formula  space group  case  method  remark  result
Ge  Fd-3m  perfect 60° dislocation, Burgers vector 1/2⟨110⟩, line along ⟨110⟩, glide plane (111), core structure: shuffle set, reconstructed, split or spread over 6 Å, dipole array with cores 18 Å apart  dielectric-dependent r2SCAN hybrid on r2SCAN geometries  not checked against measurements; the cell has little or no gap, so it may not be converged; a split core, whose energy depends on the cell; an electronic state is unsure  line energy of the dislocation, sum of core energy and elastic strain energy 1.006 eV/Å
diamond cubic Si  Fd-3m  Co on Si's site, neutral, 1 unpaired electron, 1e20 defects/cm³  PBEsol (partly with r2SCAN force constants) + T-matrix and Boltzmann transport  the same calculation in r2SCAN missed its lab check; leaves out scattering by the defect's spin or reorientation; rough, as its electronic state depends on the k-points  κ_L (300 K, defect mass perturbation only) 99.3 W m-1 K-1; lattice thermal conductivity at 300 K with defect scattering from force-constant changes only 45.2 W m-1 K-1
beta-N4Si3  P6_3/m  nitrogen–silicon divacancy (V_N–V_Si), nitrogen site having 3 silicon neighbours, mean distance 1.73 Å, excess of spin-up over spin-down worth 1 μB at charge 0 and 0 μB at charge -1, charge -1 relaxed to a metastable form  DD-r2SCAN  -  configuration coordinate displacement ΔQ for the 0/-1 transition 1.36 amu^½ Å; max. atomic displacement, 0/-1 0.15 Å
α-Al2O3  R-3c  Sb on Al's site, charge -1, spin 1/2, about C3 symmetry, nucleus: O with 3 Al at 1.81 to 1.92 Å and 1 Sb at 2.08 Å, 2.08 Å from the atom with the most spin, mean of 3 alike  HSE06 hybrid DFT  -  isotropic hyperfine interaction with the oxygen-17 nucleus 5.77 MHz; ¹⁷O dipolar hyperfine coupling T (A∥ = a_iso + 2T) -3.87 MHz; quadrupolar coupling constant χ of oxygen-17 -2.19 MHz; asymmetry parameter of the electric-field-gradient (EFG) tensor 0.71; spin-up minus spin-down electron count in the atom's Voronoi cell 0.026 electrons; PAW-sphere s spin population of the atom -0.001 electrons
amorphous In-Zn oxide (In:Zn = 1:3)  -  In atom (bonded to 5 O; 2.54 Å from the defect) at an O vacancy holding two H (charge +2; as one H on metal and a hydroxyl; the missing O was bonded to 3 In and 1 Zn; nearest metals Zn at 2.1 Å, In at 2.1 Å, In at 2.2 Å, In at 2.7 Å and Zn at 2.8 Å)  LAK on r2SCAN geometries  such values missed their lab check, which had only other elements; a learned potential made the glass  ¹¹⁵In quadrupolar coupling constant C_Q 142 MHz
TiN(111) with a complete O monolayer at the would-be N positions and 1/3 ML of H bound to O  -  N atom (in C2H8N, which has no bond to the surface; bonded to 2 H and 2 C; donating 2 H bonds to O) of reacted HNMe2 (turned into C2H8N (with H from the slab, with no bond to the surface)), adsorbate coverage of 1.08 per nm²  r2SCAN+rVV10  an idealized termination; other products may be lower  smallest bonded N–H distance 1.05 Å; maximum bond distance r_max(N–H) 1.07 Å; d_N-C 1.47 Å; shortest donated H···O hydrogen-bond length 1.56 Å; z − z(top heavy atom of the adsorbate-free surface) 2.1 Å
amorphous Al2O3 between W(110) electrodes  -  Al atom (bonded to 6 O at 1.82 to 2.19 Å; 3.3 Å into the amorphous Al2O3 from the electrode's outer plane) in a stack  PBEsol ΔSCF on r2SCAN geometries  atoms' shifts narrowly missed their lab check; one small model of the interface; the stack has a lower, rebuilt form; the shift's zero is unsure by a few tenths of an eV; the frozen core made Al's shifts 12% off in test molecules  Al 2p binding energy shift relative to the average in amorphous Al2O3 at 3 to 5.5 Å from the metal -0.08 eV; initial-state Al 2p core-level BE shift (zero at the mean line 3–5.5 Å from the metal in amorphous Al2O3) -0.01 eV; total minus initial-state Al 2p core-level shift (both relative to the mean line in amorphous Al2O3 at 3 to 5.5 Å from the metal) -0.07 eV
gaseous EtCpH  -  name: 1-ethylcyclopentadiene  ωB97M-V//ωB97X-D3(BJ)  -  C 2p contribution to the orbital from which the electron is removed in vertical ionisation 95 %; H 1s contribution to the orbital from which the electron is removed in vertical ionisation 4 %; root-mean-square orbital radius r_rms of the electron removed by vertical ionization 1.8 Å